Q: What does DD-r2SCAN give for In replacing Zr (InZr) in m-zirconia (total spin moment of 1 μB in the 0 charge state and 0 μB in the -1 charge state) (remark: the same atoms are lower as another defect; such barriers missed their lab check, and real ones can be far lower)?
A: The classical electron-capture energy barrier from the crossing of the configuration-coordinate curves, initial charge 0 is 1.82 eV.

Q: What does transition-state theory on rev-vdW-DF2//r2SCAN+rVV10 give for the reaction [C4H10O3P]H* + Hf(OtBu)4 → [C4H10O3P]Hf(OtBu)3* + tBuOH (Hf(OtBu)4 = tetrakis(tert-butoxo)hafnium) at a full inhibitor layer of butylphosphonic acid (bound by BuPO3H2 → PC4H10O3* + ½ H2; 5.7 per nm²) on clean ruthenium (0001) surface (1.57 nm² surface unit cell, gas-phase pressure of 10 Pa) (remark: not checked against measurements; from a constrained structure, not a true saddle; its electronic state is in doubt; the final products' energy is unknown; the reference layer relaxed to a lower form; with estimated vibrations)?
A: The common logarithm of the net per-site reaction rate in s⁻¹ at 150 °C, competition from other reactions ignored is -59.9, the common logarithm of the net per-site reaction rate in s⁻¹ at 250 °C, competition from other reactions ignored is -49.4 and the common logarithm of the net per-site reaction rate in s⁻¹ at 350 °C, competition from other reactions ignored is -42.3.

Task: estimate the LAK on r2SCAN geometries result for an O atom (bonded to 2 In and 1 Ga; 3.42 Å from the defect) at an O vacancy (charge 0; the missing O was bonded to 1 In and 2 Ga; nearest metals Ga at 1.7 Å, In at 1.9 Å, Ga at 2.4 Å, In at 3.3 Å and Ga at 3.4 Å) in amorphous InGaZnO4 (cooled at 3 K/ps) (remark: such values missed their lab check; a learned potential made the glass).
Answer: oxygen-17 quadrupolar coupling C_Q 4.25 MHz

Q: What does DFT-r2SCAN give for Hf₀.₅Zr₀.₅O₂ + 12.5 at.% Gd + 12.5 at.% Nb (cation basis), orthorhombic Pbca, antipolar (zero stress, one Hf₁₂Zr₁₂Gd₄Nb₄O₆₄ special quasirandom structure (SQS)) (remark: not checked against measurements; 4f levels left out)?
A: The theoretical electronic band gap (counting any defect levels) is 3.32 eV.

Task: estimate the r2SCAN ΔSCF on r2SCAN+rVV10 geometries result for a Si atom (in SiH3; bonded to 3 H, and to 3 Co of the surface) of reacted SiH4 (split into SiH3 (on Co) and H (on Co)) on bare Co(0001) (coverage 1.19 per nm²) (remark: its lab check passed, but had no case like this; other products may be lower).
Answer: Fermi-referenced Si 2p3/2 XPS binding energy calibrated to a single measured peak 99.66 eV

Task: estimate the TASK result for interstitial H near the interface of nitrided SiO2 on the polar faces of 4H-SiC (1.5 Å into the amorphous SiO2 from interface 1, the Si face, (0001), of 4H-SiC against nitrided SiO2, bonded to 1 C at charge +2, bonded to 1 C at charge -1) (remark: one site in one model; one charge is only metastable; includes a wider rearrangement of the stack; not converged with the cell's size; the same calculation in HSE06 missed its lab check).
Answer: E(+2/+1) − EV in terms of the 4H-SiC valence band edge -0.47 eV

Task: estimate the ωB97M-V//ωB97X-D3(BJ) result for the gas-phase dissociative electron attachment e⁻ + SiMe3(nPr) → SiMe2(nPr) + CH3⁻ (remark: not checked against measurements).
Answer: Eth (thermochemical, 0 K) 3.99 eV

Task: estimate the ωB97M-V without VV10//ωB97X-D3(BJ) result for gaseous GaMe(OH)2 (name: dihydroxo(methyl)gallium).
Answer: μ 2.36 D